First-principles data

Al(N(CH<sub>3</sub>)<sub>2</sub>)2(Me-amd)* on Al–Rh-terminated RhAl(110) (Me-amd: N,N'-dimethylacetamidinate) was studied in rev-vdW-DF2, where its shortest bond from adsorbate Al to surface Rh equals 2.42 Å, its shortest bond from adsorbate Al to surface Al equals 2.78 Å, its shortest bond from adsorbate N to surface Al equals 2.02 Å, its longest Al-N bond length within the adsorbate equals 1.97 Å, its longest C-N bond length within the adsorbate equals 1.48 Å and its C-C bond length within the adsorbate equals 1.51 Å.